Computed values

Crystal; Symmetry; Method; Mean distance from the Co site to its 10 nearest neighbours [Å]
Co7PtGe7Si; Cm; DFT-PBEsol; 2.554
Pt3CoGeSi3; Pm; DFT-PBE; 2.605